Calculated properties

| compound | space group | system | method | remark | change in rigid work of separation per Mn atom relative to the pure crystal [eV] | maximum traction under rigid separation (estimated at the r2SCAN peak-traction opening) [GPa] | relative change in maximum cleavage stress with respect to the pristine crystal, estimated at the separation where the r²SCAN traction peaks [%] |
|---|---|---|---|---|---|---|---|
| Cu | Fm-3m | cleavage through a sheet of Mn on Cu sites in the (111) plane, 6.03 Mn per nm² or 1 per 3 primitive cells of the plane, neutral cell, cut between atomic planes 2.06 Å apart | r2SCAN+rVV10 on r2SCAN geometries | not checked against measurements | -0.04 | 23.8 | -1.0 |